Computed values

[r2SCAN] HfMnCu2S4 (I-42m, tetragonal), biaxial ε∥ = +1%, (010) plane: hole mass (harmonic mean over directions) = 1.472 m_e, largest spin moment on one atom = 4.293 μB, energy relative to the unstrained cell = 1.368 meV/atom, mean in-plane stress, positive in tension = 1.088 GPa